We ran r2SCAN meta-GGA on interstitial O in amorphous InGaZnO4 (cooled at 3 K/ps) (charge 0, as a peroxide ion, with O bonded to Zn at 1.97 Å, Ga at 2.11 Å, In at 2.29 Å, and O bonded to Zn at 2.08 Å, Zn at 2.14 Å) (remark: a learned potential made the glass) and found that its O-O bond length is 1.496 Å, its highest harmonic wavenumber of the defect's atoms, with the host held is 842 cm-1 and its mean Bader charge of that O is -0.71 e.
When SiH3(a) → SiH2(a) + H(a) on the Ru(10-11) facet is calculated with r2SCAN+rVV10//rev-vdW-DF2 (remark: not checked against measurements), the reaction energy (each species adsorbed separately) is -0.32 eV.
When an O vacancy in a stack of monoclinic ZrO2(010) sandwiched between TiN(001) electrodes (3-fold Zr-coordinated site in m-ZrO2, 9.8 Å from the electrode's outermost plane at interface 1, 9.2×10¹³ cm⁻²) is calculated with r2SCAN meta-GGA (remark: one site in one model; not checked against measurements), the formation energy at the electrode's Fermi level (against O2 molecules) is 6.52 eV, the scavenging energy to move this site's O into the electrode (negative if favourable) (on an inner site of the electrode's N in its middle plane, which is pushed towards the interface or into it) is 8.01 eV, the scavenging energy to move this site's O into the electrode (negative if favourable) (in a vacancy of N that the electrode already has) is 1.94 eV and the energy to move this site's O to the nearer interface (negative if favourable) is 0.99 eV.
We ran HSE06 hybrid DFT on a vacancy–hydrogen defect pair (V_Si–H_i) in 3C-carborundum (3C, charge state 0, S = 3/2, approx. C_3v symmetry) (remark: such values missed their lab check; a state with opposed spins is lower; not HSE06's ground state; not corrected for spin contamination) and found that its zero-field splitting D (spin-spin part only) is 1335 MHz and its size of the zero-field splitting E (spin-spin part only) is 0.00 MHz.
When diffusion of the Al vacancy along the Σ9 (221)[1-10] symmetric tilt grain boundary in CsCl-type NiAl is calculated with r2SCAN meta-GGA (remark: not checked against measurements), the segregation energy from the same defect in bulk NiAl (negative if bound) is -0.30 eV.
When 3C-SiC (space group F-43m) with 1.56% of the C atoms replaced by Bi (7.6×10²⁰ cm⁻³) (periodic dopants in the neutral charge state, lattice vectors of the r2SCAN-relaxed undoped host, spin-orbit effects omitted) is calculated with TASK on r2SCAN geometries (remark: not checked against measurements; the valence band edge is ill-defined), the theoretical mean energy of the lowest impurity band in the gap (above the valence band edge) is 0.05 eV, the theoretical bottom of the lowest impurity band in the gap (above the valence band edge) is -0.17 eV, the theoretical top of the lowest impurity band in the gap (above the valence band edge) is 0.59 eV, the filling of the lowest impurity band in the gap is 100 %, the share on Bi of the lowest impurity band in the gap is 28 % and the share on Bi's neighbors of the lowest impurity band in the gap is 14 %.
We ran ωB97M-V//r2SCAN+rVV10 on the reaction O-H* + Hf(NMe2)4 → O-Hf(NMe2)3* + HNMe2 (Hf(NMe2)4 = tetrakis(dimethylamido)hafnium) at a full inhibitor layer of dichlorodimethylsilane (bound by SiMe2Cl2 + H* → SiC2H6Cl* + HCl; 2.8 per nm²), less one molecule per cell, on non-crystalline SiO2 with 4.1 surface OH groups per square nanometer (1.45 nm² surface unit cell) (remark: not checked against measurements; from a constrained structure, not a true saddle; one patch of a glass that a learned potential made; the slab has a lower form) and found that its transition-state energy (relative to the separated reactants) is -0.82 eV and its activation barrier (from the adsorbed state) is 0.09 eV.
When the surface reaction CHCHCHCCHCHO(ads) + O(ads) → CHCHCHCCHCO(ads) + OH(ads) on Ir(111) is calculated with r2SCAN+rVV10//rev-vdW-DF2 (remark: the same calculation in rev-vdW-DF2 missed its lab check), the activation barrier from the separately adsorbed reactants is 1.75 eV.
We ran RPBE//rev-vdW-DF2 on the reaction SiBr3Cl* → SiBr3* + Cl* on Si-terminated tetragonal WSi2(112) (remark: not checked against measurements) and found that its reaction energy (each species adsorbed separately) is -1.53 eV.
We ran r2SCAN with semicore states on an In atom (bonded to 5 O at 2.15 to 2.30 Å) in In-Ga-O in the amorphous phase (In:Ga at. ratio 3:1) (pristine, quenched model 3) (remark: such values missed their lab check, which had only other elements; a learned potential made the glass) and found that its quadrupole coupling C_Q of ¹¹⁵In is 270 MHz.
When gaseous GeMe2Cl2 (name: dichlorodimethylgermane) is calculated with ωB97M-V//ωB97X-D3(BJ), the Cl 3p share of the orbital emptied by vertical ionization is 49 %, the C 2p share of the orbital emptied by vertical ionization is 40 % and the root-mean-square radius of the orbital emptied by vertical ionization is 2.2 Å.
We ran r2SCAN meta-GGA on interstitial molecular O2 in amorphous In-Ga-Zn-O with In:Ga:Zn of 1:1:2 (void-adjacent site whose q = 0 configuration is triplet O2 bound end-on to Zn, O–Zn = 2.46 Å, distal O not metal-bound) (remark: a learned potential made the glass; not checked against measurements, and a related check on crystals missed; one site in one model) and found that its transition level below conduction band (0/-2) is 0.18 eV, its transition level below conduction band (0/-1) is 0.14 eV and its transition level below conduction band (-1/-2) is 0.21 eV.
We ran r2SCAN-D4//ωB97X-D3(BJ) on the gas-phase dissociation GaMeBr2 → GaBr2 + CH3 (remark: not checked against measurements) and found that its bond dissociation energy at 0 K is 2.86 eV.
We ran PBEsol (partly with r2SCAN force constants) + T-matrix on C on As's site in zinc-blende GaAs (F-43m) (charge -1) (remark: not checked against measurements; the defect's scattering is probably a little low; a weak resonance can come from the cell's size) and found that its resonant phonon-scattering frequency is 3.4 THz.
When the rutile polymorph of TiO2 ((111) film clamped to the lattice of RhO2, space group C2/m, the ideal rutile cell's axes a ≤ b, single domain at 0 K and fixed strain) is calculated with DFT-LDA (remark: the same calculation in r2SCAN+rVV10 missed its lab check; its symmetry isn't settled; undoped rutile TiO2 comes out much too soft), the mean static permittivity is 237, the static permittivity normal to the film is 297, the static permittivity along a is 150, the static permittivity along b is 150 and the static permittivity along c is 412.
When a Hf atom (bonded to 6 O at 1.98 to 2.29 Å; bonded to the added O; 3.0 Å into the monoclinic HfO2(010) from the electrode's outer plane) at interstitial O (2.0 Å into the monoclinic HfO2(010) from the electrode's outer plane) in a stack of TiN(001)/m-HfO2(010)/TiN(001) stack with 3.7 extra O atoms per nm² is calculated with r2SCAN ΔSCF (remark: atoms' shifts narrowly missed their lab check; one small model of the interface; includes a wider rearrangement of the stack; the frozen core made Hf's shifts 21% too large in test molecules), the core-level Hf 4f binding-energy shift (relative to the same atom without the defect) is -0.54 eV.
When a carbon–carbon defect pair (C_Al–C_Al) in sapphire (aluminium oxide) (charge -2, atom: C with 1 C at 1.31 Å and 2 O at 1.32 to 1.42 Å, part of the defect) is calculated with HSE06 ΔSCF on r2SCAN geometries (remark: such values missed their lab check), the core-level C 1s binding-energy shift (relative to C on Al's site at charge +1) is -6.01 eV.
When the band of the bend of OH bonded to two Hf (the 3rd highest in wavenumber of 5 such; one mode per cell) at the reacting site before the step O-H* + O-HfCl3* → (O)2HfCl2* + HCl (earlier: HfCl4 binds at O-H and loses Cl as HCl) on hydroxylated monoclinic HfO2(-111), with 2.3 terminal OH and 2.3 bridging OH per nm² (1.3 nm² cell) is calculated with DFT (PBEsol) (remark: such values missed their lab check in r2SCAN+rVV10), the harmonic wavenumber is 733 cm-1.
When gaseous PhNHMe (name: N-methylaniline) is calculated with ωB97X-D3(BJ), the longest C-C bond length is 1.409 Å.
We ran r2SCAN+rVV10 on magnesium- and titanium-codoped wurtzite GaN, with 25% and 25% of cation sites occupied, respectively (relaxed lattice parameters and positions (zero stress), one Ga24Mg12Ti12N48 SQS, no configurational averaging) and found that its density is 4.683 g/cm³, its effective polar phonon frequency (perpendicular to c) is 550 cm-1 and its effective polar phonon frequency (along c) is 502 cm-1.
When a Si atom (bonded to 1 O at 1.62 Å, 1 N at 1.75 Å and 2 Si at 2.30 to 2.38 Å; 1.8 Å from the defect's centre; 0.8 Å into the Si from the interface) at an N dangling bond (backed by two Si) (charge 0; spin moment 1 μB; 0.2 Å into the Si from the interface) in a stack of SiO2/Si(110) system with nitrogen incorporation is calculated with HSE06 ΔSCF (remark: atoms' shifts narrowly missed their lab check; one small model of the interface; the mean of any spin-split line; the defect has rebonded away from its first site; the frozen core made Si's shifts 12% too large in test molecules), the core-level Si 2p binding-energy shift (relative to the same atom without the defect) is 0.77 eV.
We ran LAK on r2SCAN geometries on an O atom (bonded to 3 In; 3.70 Å from the defect) at interstitial H (charge -1; as H on metal; nearest metals In at 1.8 Å, In at 2.0 Å, In at 3.1 Å, In at 3.4 Å and In at 3.4 Å) in In2O3 with an amorphous structure (remark: such values missed their lab check; a learned potential made the glass; usually not the lowest form at this charge; includes a lasting rearrangement of the glass) and found that its quadrupole coupling C_Q of ¹⁷O is 3.43 MHz.
We ran r2SCAN meta-GGA on an In atom (bonded to 5 O and 1 H; to 5 O without the defect; 2.34 Å from the defect) at an O vacancy holding two H (charge 0; as two H on metals; the missing O was bonded to 3 In; nearest metals In at 2.0 Å, In at 2.1 Å, In at 2.3 Å, In at 2.8 Å and In at 3.3 Å) in In-Zn-O in the amorphous phase (In:Zn at. ratio 5:1) (remark: such values missed their lab check, which had only other elements; a learned potential made the glass) and found that its quadrupole coupling C_Q of ¹¹⁵In is 238 MHz and its field-gradient asymmetry η is 0.69.
When the etch step *Ga + *NH2 + HF(g) → *Ga-F + NH3(g) (HF turning NH2 into NH3) on slab of GaN(0001) passivated with NH2 on ¾ of its uppermost Ga atoms and NH3 on the remaining ¼ (surface unit cell of 1.05 nm²) is calculated with r2SCAN+rVV10 (remark: not checked against measurements; includes a rearrangement after desorption; the polar slab has an unscreened field), the desorption energy of the gaseous product is -1.08 eV.